Within rev-vdW-DF2, AlF* + H* → HF* + Al* on Ni2Al3(10-11) (Al termination) (remark: a lower path, on which other bonds change too, may exist) is found to have an Al-F bond length in the transition state (breaking bond) of 2.81 angstrom, a transition-state F–H distance for the bond being formed of 1.11 angstrom, an imaginary frequency of the transition state (magnitude, rigid slab) of 536 cm-1, a net adsorbate charge at the transition state from Bader analysis of -0.43 e and a ZPVE correction to the forward barrier height of -0.07 eV.